Simulation summary

When lanthanum on zirconium's site in a stack of monoclinic ZrO2(010) sandwiched between TiN(001) electrodes with 5.5 more oxygen atoms per nm² (8.5 Å from the electrode's outer plane at interface 1, in the monoclinic ZrO2, at a site bonded to 7 O, 9.2×10¹³ per cm²) is calculated with hybrid DFT (HSE06) (remark: one site in one model), the charge state q(EF = EF,electrode) is -1 e, the ΔN_Bader of the electrode due to the defect (positive for electrons gained) is -0.35, the length of the shortest bond formed by the La atom, with O is 2.25 angstrom and the charge state of the La atom by Bader charge partitioning is 2.18 e.

We ran r2SCAN+rVV10 on Cr (single atom) / free-standing pristine 1L 1H-MoTe2 (at the transition state for passing through) (remark: the top is a crossing of two electronic states) and found that its sheet deformation energy is 2.24 eV.